Calculated properties

SiO₂ (amorphous, 4.1 surface OH per nm²), C atom (in C4H11OSi; bonded to 3 H and C) of the adsorbed product of the step O-H* + SiMe3(OEt) → O-SiMe2(OEt)* + CH4, coverage 0.69 × 10¹⁴ cm⁻²; r2SCAN ΔSCF on r2SCAN+rVV10 geometries (remark: its lab check passed, but had no case like this; one small patch, and a learned potential made the glass; the surface is metastable, as it has a lower form; the product may have lower forms); core-level C 1s binding energy (from the vacuum level of the adsorbate-free surface, calibrated to one measured line) 290.44 eV